DFT results

r2SCAN+U gives YVF6 (Fm-3m) a minimum V–F interatomic distance of 1.94 Å and a minimum Y–F interatomic distance of 2.17 Å.

DFT (r2SCAN) gives Ag3Zn5 (Cmmm) a closest Zn–Zn contact distance of 2.63 Å and a minimum Ag–Zn interatomic distance of 2.70 Å.

DFT (r2SCAN) predicts that LiNi3Si (Cmcm) has a minimum Ni–Si interatomic distance of 2.32 Å and a minimum Li–Ni interatomic distance of 2.33 Å.

DFT (r2SCAN) predicts that Y2Co5Ni5 (Pmmm) has a closest Co–Co contact distance of 2.34 Å, a minimum Co–Ni interatomic distance of 2.38 Å, a closest Ni–Ni contact distance of 2.43 Å and a minimum Y–Co interatomic distance of 2.81 Å.